Simulation summary

formula & symmetry & method & remark & result \\
\hline
Sn$_2$Ge$_2$SeS$_2$Te & Pm & DFT-LDA & doubtful: it includes the strain energy of another functional's geometry & E$_{mix}$ (ref. Sn$_2$Ge$_2$Se$_3$Te and Sn$_2$Ge$_2$S$_3$Te, both Pm) 9.818 meV per atom \\
Sn2Ge2Se2STe & Pm & rev-vdW-DF2 & - & E$_{mix}$ (ref. Sn$_2$Ge$_2$Se$_3$Te and Sn$_2$Ge$_2$S$_3$Te, both Pm) -2.667 meV per atom; hole effective mass (harmonic mean over directions) 0.284 m₀ \\